gaseous SiCl3(OAc), name: (acetato)trichlorosilane / ωB97M-V without VV10//ωB97X-D3(BJ) / dipole moment μ 2.52 D
amorphous phase of In-Ga-Zn-O with 4:2:3 cation stoichiometry, In atom (bonded to 5 O; 3.57 Å from the defect) at an O vacancy (charge 0; the missing O was bonded to 2 In and 1 Ga; nearest metals Ga at 1.4 Å, In at 1.8 Å, In at 2.3 Å, Zn at 2.7 Å and Zn at 3.4 Å) / r2SCAN (remark: not checked against measurements; a learned potential made the glass; with the core hole its sign may differ) / initial-state ΔBE(In 1s) vs. the In mean in the defect-free film 0.04 eV / initial-state In 1s core-level binding energy shift relative to the same atom in the defect-free structure -0.08 eV
Si (space group Fd-3m), substitutional B on the Si site at a perfect screw dislocation, Burgers vector 1/2⟨110⟩, line along ⟨110⟩, core structure: glide set, reconstructed with a double period, one defect per 15.4 Å of line / HSE06 on r2SCAN geometries (remark: the same calculation in r2SCAN missed its lab check) / defect–dislocation interaction energy at defect charge q = -1, with attraction counted as positive 0.07 eV
H⁺ ejection from gaseous CF3CH=CF2 under electron impact (products: CF3CCF2 + H⁺ + 2 e⁻), parent molecule: 1,1,3,3,3-pentafluoropropene / PBE0-D3(BJ)//ωB97X-D3(BJ) / thermochemical reaction threshold ΔE(0 K) 18.53 eV
GaF3 (01-12) facet at its site of sixfold coordination, reaction GaCl* + F* + SiCl4(g) → GaCl2* + SiFCl3(g) at a top Ga atom (originally bonded to 6 F), cell area 2.01 nm² / ωB97M-V//r2SCAN+rVV10 (remark: not checked against measurements; a state may be metastable) / reaction energy for uptake of the ligand -0.33 eV
hydroxylated monoclinic ZrO2(-111) surface with a bridging OH density of 4.5 nm⁻², reaction O-H* + SiH2(NEt2)2 → O-SiH2(NEt2)* + HNEt2 (first ligand exchange), surface supercell of 1.33 nm² / HSE06-D3(BJ)//r2SCAN+rVV10 (remark: r2SCAN+rVV10 missed its lab check on barriers; a higher saddle may lie on the way) / surface reaction barrier from the adsorbed reactant, E_act 0.44 eV / saddle-point energy relative to the separated reactants -1.89 eV / maximum uphill energy along the full pathway through desorption, from any state to any later one 1.50 eV
the Au vacancy on Al-terminated P21/m AuAl(001), ideal cut, lowest-energy termination, cell with β = 92° / PBEsol (remark: not checked against measurements; its lowest form is Au vacancy plus Al on Au's site plus Au on Al's site; may depend on the cell's size; this ideal face wouldn't be stable in equilibrium) / effective formation energy E_f,eff at T = 300 °C, referenced to the stoichiometric bulk -0.37 eV
FSG (SiOF) with 7 at.% F (modeled as Si36F8O68), reaction Si-O + HF → Si-F + H-O of one molecule with one Si-O bond, for one representative 1.63 Å Si–O bond, attacked Si coordinated by 4 O, leaving O by 2 Si, Si–O–Si angle 130° / r2SCAN on r2SCAN+rVV10 geometries (remark: barely checked against measurements; the glass is a bond-switching model; probably about 0.2 eV too low, to judge by coupled cluster on molecules) / energy of the activated complex relative to the free gas and the bare glass 1.11 eV / activation energy Ea from the lowest-energy pre-reaction state at the bond 0.96 eV
dissociative electron ionisation of an isolated PtCl2(CO) molecule into PtCl2⁺, neutral CO and 2 outgoing electrons / CCSD(T)//ωB97X-D3(BJ) (remark: not checked against measurements) / thermochemical reaction threshold ΔE(0 K) 12.19 eV
parallel bilayer of SnSe2 on HfSe2 with its upper layer shifted 7/12 of the cell's long diagonal from AbC CaB stacking, sites lettered from the bottom, anions in capitals, strained to a common lattice, AbC AbC is at 1/3 / r2SCAN+rVV10 (remark: not checked against measurements) / relative stacking energy (AbC AbC taken as zero) 19.64 meV per unit cell / interlayer distance between facing atomic planes 3.264 angstrom / Δφ (electrostatic potential in vacuum, above minus below) -48.6 mV
O vacancy near the interface of SiO2 on Si3N4, within a-SiO2, 1.4 Å beyond interface 2, first shell of 2 Si / HSE06 (remark: one site in one model; the defect moves or rebonds away from this site; this method missed its lab check; includes rebonding) / offset ΔQ of the potential energy minima in the configuration coordinate diagram, +2/0 14.8 amu^½ Å
SiCl2OCH(CH3)2* → CH3CH(CH3)O* + SiCl2* on Si-terminated C54-TiSi2(111) / optB88-vdW//rev-vdW-DF2 (remark: not checked against measurements) / ΔE of reaction with adsorbates at infinite separation 0.49 eV